Calculated properties

P_In near the interface of pseudomorphic In$_{0.5}$Ga$_{0.5}$As on InP(001), 3.8-Å depth into InP relative to interface 1, bonded to 4 P atoms / r²SCAN (remark: one site in one model; shallow levels aren't counted) / stable charge from the valence band maximum to the conduction band minimum of In$_{0.5}$Ga$_{0.5}$As 2 e
a Ga dangling bond (backed by two As and one O) with added Cl near the interface of Al2O3 on cation-terminated In0.5Ga0.5As(001), 0.3 Å into the In0.5Ga0.5As from interface 2, the lower cation-terminated (001) face of In0.5Ga0.5As against Al2O3 / HSE06 (remark: one site in one model; shallow levels aren't counted; a lower structure may be missing; the passivant also bonds to other atoms) / stable charge from the valence band maximum to the conduction band minimum of In$_{0.5}$Ga$_{0.5}$As 0.00 e